Simulation summary

Q: What does LAK on r2SCAN geometries give for an H atom (neighbours Zn at 1.60 Å (which has 3 O), In at 1.90 Å (5 O); nearest O at 2.59 and 2.61 Å) at an O vacancy holding two H (charge 0; as two H on metals; the missing O was bonded to 3 In and 1 Zn; nearest metals Zn at 1.9 Å, In at 2.2 Å, In at 2.2 Å, In at 2.3 Å and Zn at 3.0 Å) in amorphous-phase InGaZnO4 (remark: such values missed their lab check, which had only other elements; a learned potential made the glass)?
A: The nuclear quadrupole coupling constant C_Q of ²H is 0.075 MHz and the η (EFG) is 0.30.